We ran rev-vdW-DF2//r²SCAN+rVV10 on the reaction HfBr2* + F* + HBr(g) → HfBr3* + HF(g) at a top Hf atom (originally bonded to already come out onto the surface, 6.3 Å from its site, and has 6 F) on fluorinated monoclinic HfO2(-111), with 18.3 F per nm² (in a rebuilt form of the surface, 1.31 nm² cell) (remark: not checked against measurements; the surface has many rebuilt forms, and lower ones may exist; the surface is metastable, as it has a lower form) and found that its reaction energy ΔE for taking up the ligand is 0.29 eV.
When SiI3CH3* → CH3* + SiI3* on Mo(110) is calculated with harmonic transition-state theory on rev-vdW-DF2 (remark: this method missed its lab check on barriers; it probably has a faster way to split; only an estimate, as no saddle converged; a reactant or product has no intact minimum), the log₁₀(k_−1/s⁻¹), reverse step, per site with θ = 1 for each reacting adsorbate, T = 300 °C is -3.9.
We ran r²SCAN+rVV10//rev-vdW-DF2 on the reaction CCO* → CO* + C* on Ir(111) precovered with 3.9 CO per nm² (in-plane cell area 1.03 nm²) (remark: the same calculation in rev-vdW-DF2 missed its lab check on clean surfaces' barriers) and found that its activation energy (Ea) relative to the adsorbed reactant state is 0.56 eV, its reverse barrier referenced to the products adsorbed separately is 1.29 eV and its ΔEa,app (covered − clean), with gas-phase reference states is 0.34 eV.
When Re on B's site in free-standing monolayer h-BN is calculated with dielectric-dependent range-separated hybrid r²SCAN (remark: the conduction band edge is a weakly bound state; such values missed their lab check), the (+1/0) defect level below the bottom of the conduction band is 4.69 eV and the (0/−1) defect level below the bottom of the conduction band is 1.32 eV.
When polar orthorhombic (Pca21) Hf0.5Zr0.5O2 with Ba on 3.12% of the cation sites and compensating vacancies on 1.56% of the O sites (stress-free, one quasi-random Zr16Hf15BaO63 cell, single domain, axis 1 the long one and 3 along the polarization as counted from fluorite) is calculated with r²SCAN+rVV10 (remark: not checked against measurements), the C11 is 371 GPa, the C22 is 364 GPa, the C33 is 366 GPa, the C23 is 119 GPa, the C13 is 109 GPa and the C12 is 139 GPa.
We ran harmonic transition-state theory on rev-vdW-DF2 on CH3CH(CH3)OH* → CH3CH(CH2)OH* + H* on EtCp-precovered Ru(0001) (1.9 EtCp/nm²) (in-plane cell area 1.59 nm²) (remark: this method missed its lab check on clean surfaces' barriers; may be too fast, as any rise to the separated fragments isn't counted) and found that its log10(kf/s⁻¹) at 200 °C is 3.9, its log10(kf/s⁻¹) at 300 °C is 5.3 and its log10(kf/s⁻¹) at 400 °C is 6.3.
We ran B2GP-PLYP-D3(BJ)//ωB97X-D3(BJ) on the gas-phase dissociative ionization e⁻ + PH2(vinyl) → PH2 + C2H3⁺ + 2 e⁻ (remark: not checked against measurements) and found that its 0 K thermochemical threshold energy is 11.97 eV.
We ran rev-vdW-DF2 on TiBr4* + H* → TiBr3* + HBr* on the Si-terminated C49-TiSi2(021) surface (lattice parameters a < c < b) (remark: this method puts whole depositions too far uphill; the surface itself rearranges) and found that its ΔE of reaction with adsorbates at infinite separation is 0.19 eV.